DFT results

Crystal & Symmetry & System & Functional & Result \\
\hline
Hf₃MoC₄ & P-1, no. 2 & B atom occupying a C lattice site (B_C) (next to 5 Hf and 1 Mo), site fraction 1/16 & PBEsol & density of electronic states g(E) within roughly 0.4 eV on either side of the Fermi level 0.314 states/eV per atom \\
MoPtPdNi & P4mm, no. 99 & - & LDA & density of electronic states g(E) within roughly 0.4 eV on either side of the Fermi level 0.889 states/eV per atom \\
Mn₂Rh₆B & Fm-3m, no. 225 & - & PBEsol & bulk modulus 233 GPa \\
Zr₄FeCu₃ & P4/mmm, no. 123 & - & PET-OMat-S (machine-learned potential) & volume 17.1 Å3/atom \\